Calculated properties

| Crystal | Symmetry | Case | Theory | Remark | Result |
|---|---|---|---|---|---|
| gas-phase protolysis Ru(CH2CHCH2)2(cod) + HI → Ru(CH2CHCH2)(cod)I + CH3CHCH2 | - | cod: 1,5-cyclooctadiene | r2SCAN-D4//ωB97X-D3(BJ) | the same calculation in ωB97M-V missed its lab check on activation energies | 298 K enthalpy of the transition structure for elementary step 1 of 2 on the singlet PES relative to infinitely separated reactants 26.4 kJ mol⁻¹ |
| hydroxyl-covered m-HfO2(-111) with terminal OH at 2.3/nm², bridging OH at 2.3/nm² and H2O at 2.3/nm² | - | surface O atom (bonded to 3 Hf, and to Mg of the adsorbate; 1.8 Å below the adsorbate-free surface's top heavy atom) beside the adsorbed product of the step O-H* + MgCp2 → O-Mg(C5H5)* + CpH, areal coverage of 0.76 per square nanometer | r2SCAN ΔSCF on r2SCAN+rVV10 geometries | its lab check passed, but had no case like this; the product may have lower forms | O 1s BE (vs. E_vac of the adsorbate-free surface, one-point calibration to experiment) 534.63 eV; XPS chemical shift of O 1s from the substrate component -0.11 eV; O 1s XPS shift due to initial-state effects, measured from the substrate's own peak -0.24 eV; O 1s final-state shift vs. the substrate line 0.13 eV |
| an NbOI2-type monolayer of TiOBr2 | - | in a form with the cell's two metals shifted opposite ways, on the polar form's lattice | r²SCAN | not checked against measurements | E_rel (reference: polar structure) 2.13 meV per 8-atom cell |
| single-layer WSe2 nanosheet | - | one impact of a neutral 15 eV Ar atom, incident along the normal, aimed at a point 0.1 Å from the highest W atom, on a line that passes 1.84 Å from Se at the top and 1.87 Å from Se at the top, slab at 0 K | r2SCAN molecular dynamics | one trajectory, not a mean | kinetic energy of the remaining atoms at the end of the simulation (266 fs) 2.87 eV; potential-energy increase ΔEp in the final frame, at 266 fs 6.78 eV; total energy absorbed by the damping that represents the bulk at the final time of 266 fs 0.25 eV |
| H_i in the interfacial region of SiO2 on Si(110) | - | depth 1.3 Å in amorphous SiO2 measured from interface 1, 2 Si bonds in the +1 charge state, 1 Si bonds in the -1 charge state, EF at VBM(Si), chemical potential from isolated H2 | HSE | one site in one model; its rebonding leaves an atom further out short of a bond; not checked against measurements | E_f (q = 0) 1.46 eV; E_f (q = -1) 2.10 eV |
| reaction Hf(cyclo[CCHCHCHCH])(CH3)2(Cp)* → Hf(CH3)2(Cp)* + cyclo[CCHCHCHCH]* on Hf/N-terminated HfN(100) | - | - | harmonic transition-state theory on rev-vdW-DF2 | this method missed its lab check on barriers; a much lower path may exist | lg(k_fwd/s⁻¹) at 200 °C -12.5; lg(k_fwd/s⁻¹) at 300 °C -8.1; lg(k_fwd/s⁻¹) at 400 °C -5.0; log10 of the site-normalized backward rate constant in s⁻¹ at unit coverages, 300 °C -6.7 |
| a-In-Ga-O (cation ratio In:Ga = 1:1) | - | In atom (bonded to 5 O; 3.10 Å from the defect) at interstitial H (charge +1; as a hydroxyl; nearest metals Ga at 2.5 Å, In at 2.7 Å, In at 2.7 Å, Ga at 2.8 Å and In at 3.1 Å) | r²SCAN | not checked against measurements; a learned potential made the glass; without the cell's charged background, about 0.2 eV higher per unit of positive charge; with the core hole its sign may differ | In 1s binding energy shift in the initial-state approximation, relative to the In mean in the pristine film 0.11 eV; initial-state chemical shift of the In 1s XPS binding energy from the same atom's defect-free value 0.03 eV |
| α-cristobalite SiO2(101) surface with 4.9 single silanol groups per nm² | - | band of the O-H stretch of OH bonded to Si (one mode per cell) at the reacting site before the step O-SiMe3* + ZrCl4 → O-ZrCl3* + SiMe3Cl (earlier: SiMe3(NMe2) binds at O-H and loses NMe2 as HNMe2), 1.6 nm² per periodic cell | rev-vdW-DF2 | such values missed their lab check in r2SCAN+rVV10 | harmonic normal-mode frequency 3653 1/cm |
| wurtzite GaN | P63mc | Mn on Ga's site next to Zn on Ga's site, charge 0, spin 3/2, about Cs symmetry, nucleus: Mn with 4 N at 1.81 to 1.94 Å, part of the defect and with the most spin | r2SCAN on HSE06 geometries | transition-metal guests' couplings missed their lab check; the orbital term is left out, and may be large | ⁵⁵Mn isotropic hyperfine coupling constant -68.2 MHz; ⁵⁵Mn anisotropic hyperfine coupling b (A∥ = a + 2b) -38.5 MHz |
| isolated slab with 6 metal-atom layers built from bulk antipolar Pbca ZrO2 in the (001) orientation | - | hkl in the 10.1 × 5.3 × 5.1 Å cell setting, 2 HF/53 Å² adsorbed on each face | one-shot HSE06 on r2SCAN+rVV10 orbitals and geometries | not checked against measurements | surface energy γ (mean of both faces, relative to the crystal and free HF at 0 K) 0.08 J/m^2; total energy referenced to the bulk monoclinic (P21/c) crystal and isolated HF molecules at T = 0 K 76.8 meV per cation; relative energy of the parent bulk polymorph, referenced to bulk monoclinic P21/c 54.5 meV per cation |
| MgZnSe2 | P-4m2, #115 | C-on-Zn substitution (C_Zn), chemically ordered alloy | HSE | - | q_max (stable charge states) 2 e; lowest thermodynamically stable charge state -1 e |
| TiAlN2 | I41/amd, #141 | V_Ti–Cl complex, Cl with 6 N, 3 Ti and 1 Al nearest neighbours, one Al moved onto an Ti site (Al_Ti antisite) | r²SCAN | not checked against measurements; the small cell strains the interstitial, raising its energy; the lone vacancy reconstructs, with one Al atom moved from its own site to a site of Ti | binding energy Eb between the vacancy and the Cl interstitial (zero-point vibrations omitted, positive if binding is favourable) 1.69 eV; Eb of interstitial Cl to the vacancy (with ZPE, Eb > 0 for attraction) 1.68 eV |
| gas-phase conversion of SnCl2I2 to SnClI3 via protonolysis by HI with release of HCl | - | - | ωB97X-D3(BJ) | - | reacting Sn-Cl bond length in reactant 1 2.29 angstrom; MBO(Sn–Cl) for the reacting bond in the first reactant 1.02; Hirshfeld stockholder charge of the first reactant's tin atom 0.42 e; length of the reacting H–I bond in the second reactant 1.61 angstrom; Mayer bond order in reactant 2 of the H–I bond involved in the reaction 0.99 |
| tetragonal (P42/nmc) ZrO2 with Nd on 6.25% of the cation sites and compensating vacancies on 1.56% of the O sites | - | clamped to the polar phase's (111) plane at -2% biaxial strain, in its own lowest orientation, one quasi-random Zr30Nd2O63 cell | r2SCAN+rVV10 | the tetragonal cell is distorted, and is tetragonal only on average | average Born effective charge of Nd 4.15 e; average Born effective charge of Zr 5.42 e; average Born effective charge of O -2.71 e |
| Zn-site-doped ZnO (P63mc, [Ta]/([Ta]+[Zn]) = 6.25%, N_Ta = 2.6×10²¹ cm⁻³) | - | neutral dopants repeated periodically, r2SCAN lattice constants of the undoped host, site symmetry 1, SOC neglected | TASK on r2SCAN geometries | not checked against measurements; the host is distorted throughout the cell; another form is close in energy, and other methods may prefer it; its carriers are neither clearly free nor bound | doping-induced valence band edge shift (aligned at the host cores) -0.031 eV; retained spectral weight at the valence band maximum (VBM) 52 %; atom-projected weight of Ta at the valence band edge EV 0.1 % |
| ferroelectric Pca2_1 Hf0.5Zr0.5O2(001) film sandwiched between W(110) electrodes under short-circuit conditions | - | 8 cation planes thick, ordered alloy, bcc W strained to fit the film, abrupt single-domain model, polarization counted from cubic fluorite, with Ti in place of all the outermost cations at its top interface, polarized toward the top interface | RPBE on r2SCAN+rVV10 geometries | the same calculation in HSE06 missed its lab check | electron SBH at the interface on the head side of the polarization vector 1.95 eV |